Calculated properties

PBEsol predicts that a Br_O center (next to 3 V) in CaV2O5 (calcium vanadium oxide) (P21/m) (1 of 20 replaced) has a total spin magnetic moment of the cell of 1 μB and a maximum local spin moment of 0.855 μB.
r²SCAN+SOC gives a Ni_Co center in Ho-Co-In compound HoCoIn5 (P4/mmm) (1 of 4 replaced) a total spin magnetic moment of the cell of 13.83 μB, a maximum local spin moment of 3.483 μB and a largest absolute orbital contribution to an atom's magnetic moment of 1.634 μB.
HSE06 predicts that an Ag_Mg center (next to 4 Se) in CdMgSSe (P3m1) (1 of 8 replaced) (remark: doubtful) has a total spin magnetic moment of the cell of 1 μB.
r2SCAN predicts that a Cd_In center (site 2 of 2) in KScIn2Br6 (potassium scandium indium bromide) (R3) (1 of 6 replaced) has a total spin magnetic moment of the cell of 1 μB and a maximum local spin moment of 0.317 μB.
LDA predicts that Mg substituting for Tl in TlCl (Fm-3m) (1 in 16) (remark: doubtful) has a total spin magnetic moment of the cell of 0.000 μB and a maximum local spin moment of 0.000 μB.
r²SCAN+D3(BJ)-ATM predicts that a neutral In vacancy (site 2 of 5) in In5GaP5Sb (Pmm2) (24-atom cell) (remark: doubtful) has a total spin magnetic moment of the cell of 0.271 μB and a maximum local spin moment of 0.033 μB.
N12 predicts that a P_Zn center (site 1 of 2) in α-trizinc divanadate (1 of 6 replaced) has a total spin magnetic moment of the cell of 3 μB and a maximum local spin moment of 1.183 μB.
r2SCAN predicts that a neutral Au_Sb center in Ba2AuSb (barium gold antimonide) (Fm-3m) (cell size N_atoms = 32) (remark: doubtful) has a total spin magnetic moment of the cell of 2 μB.
vdW-DF-C09 gives a H_O center in lithium niobate-type magnesium titanium trioxide (1 of 24 replaced) a total spin magnetic moment of the cell of 1 μB and a maximum local spin moment of 0.660 μB.
PBEsol gives a neutral v_Ga center (site 2 of 4) in AsGa4InSb4 (Cm) (cell size N_atoms = 30) (remark: doubtful) a total spin magnetic moment of the cell of 0.193 μB and a maximum local spin moment of 0.017 μB.
r2SCAN gives Fe substituting for Cu in GeCu2O4 (C2/c) (1 in 8) (remark: doubtful: the moment doesn't fit the electron count, so bands are partly filled on this k-mesh) a total spin magnetic moment of the cell of 3.528 μB and a maximum local spin moment of 3.752 μB.
PBEsol gives a Pb_Ag center (3-fold site) in Ag2AsO6V (P-1) (1 of 8 replaced) a total spin magnetic moment of the cell of 1 μB and a maximum local spin moment of 0.216 μB.
r2SCAN predicts that a S_Br center in BBr2O3RbZn2 (R32) (1 of 8 replaced) has a total spin magnetic moment of the cell of 1 μB and a maximum local spin moment of 0.577 μB.
PBEsol+SOC predicts that an As_O center (site 1 of 3) in Ta2O5 (tantalum(V) oxide) (Pmmn) (10% As doping) (remark: doubtful: the moment doesn't fit the electron count, so bands are partly filled on this k-mesh) has a total spin magnetic moment of the cell of 0.710 μB, a maximum local spin moment of 0.247 μB and a largest absolute orbital contribution to an atom's magnetic moment of 0.002 μB.
r²SCAN+D3(BJ) gives a neutral Ga_P center in AsGa4PSb2 (Pmm2) (cell size N_atoms = 32) (remark: doubtful) a total spin magnetic moment of the cell of 0.296 μB and a maximum local spin moment of 0.040 μB.
r²SCAN+rVV10 gives a neutral v_Na center (site 5 of 5) in Na4NiO6Te (P-1) (cell size N_atoms = 48) a total spin magnetic moment of the cell of 7 μB and a maximum local spin moment of 1.664 μB.